MnVSb2 (space group P-3m1); DFT (PBEsol); formation energy 0.01 eV/atom
TiPtS4 (space group P2/m); rev-vdW-DF2; hole mass (harmonic mean over directions) 0.498 m_e